Calculated properties

formula & space group & system & method & result \\
\hline
Co-Pd-Ag-In compound CoPdAg2In & P3m1, trigonal & ε_biax = +0.8% in the (0001) plane & PBEsol+SOC & electronic density of states near the Fermi level (within about 0.2 eV) 1.032 states/eV per atom; maximum local spin moment 1.864 Bohr magnetons; max. abs. orbital moment on a single atom 0.177 Bohr magnetons \\
Rb2MgZnSTe2 & Cm & - & PET-OMAD-S (machine-learned potential) & cell volume per atom 31.8 Å3/atom \\
GaSSe2TeYZn & P1, triclinic & - & HSE06 hybrid DFT & theoretical band gap 2.13 eV \\
InSiTe4TlZn & I222, orthorhombic & - & SevenNet-0 (machine-learned potential) & highest zone-center phonon frequency of the computed cell 306.1 cm⁻¹ \\